formula, symmetry, case, functional, result
Ni₄GeSi₃, Pm, "biaxial ε∥ = +3%, (001) plane", DFT (PBEsol), density of states N(E) averaged over approximately EF ± 0.2 eV 0.278 states/eV per atom
WNbSi₂, Immm, -, DFT (PBEsol), density of states N(E) averaged over approximately EF ± 0.2 eV 0.554 states/eV per atom; mean Fermi velocity ⟨vF⟩ 6.829 10⁵ m/s; isotropic shear modulus μ (Hill approximation) 78.38 GPa; modulus of elasticity (Hill average) 208.4 GPa; Poisson's ratio νH in the Hill approximation 0.329; vL (polycrystal) 5.744 km/s
face-centered cubic platinum, -, "ε_biax = +1.6% in the (001) plane, all other strains zero", DFT (PBE), density of states N(E) averaged over approximately EF ± 0.2 eV 1.849 states/eV per atom; mean Fermi velocity ⟨vF⟩ 4.159 10⁵ m/s; strain energy per atom 13.56 meV atom⁻¹; average of the two in-plane principal stresses (tension taken as positive) 7.929 GPa
TiIr₂PtSi₄, Pm, -, DFT (PBEsol), density of states N(E) averaged over approximately EF ± 0.2 eV 0.470 states/eV per atom
VSn2PtS8, -, "sheet, -0.8% biaxial strain in its plane", DFT-LDA, "density of states N(E) averaged over approximately EF ± 0.2 eV 0.299 states/eV per atom; degree of spin polarisation around EF 91.77 %; largest local magnetic moment (spin contribution) 0.855 μ_B; strain energy per atom 1.500 meV atom⁻¹; average in-plane stress σ2D (+ tensile, − compressive) -0.757 N/m"
CoNiAl2, P4/mmm, -, DFT (PBE), density of states N(E) averaged over approximately EF ± 0.2 eV 0.569 states/eV per atom; mean Fermi velocity ⟨vF⟩ 3.787 10⁵ m/s
HfZr₂TiN₄, C2/m, "ε_[001] = +1%, uniaxial", DFT (PBEsol), density of states N(E) averaged over approximately EF ± 0.2 eV 0.363 states/eV per atom; strain energy per atom 1.194 meV atom⁻¹; tension-positive uniaxial stress 3.555 GPa
CrTaC₂, P4/mmm, -, DFT-LDA, density of states N(E) averaged over approximately EF ± 0.2 eV 0.783 states/eV per atom; mean Fermi velocity ⟨vF⟩ 2.855 10⁵ m/s; degree of spin polarisation around EF 43.62 %; largest local magnetic moment (spin contribution) 1.234 μ_B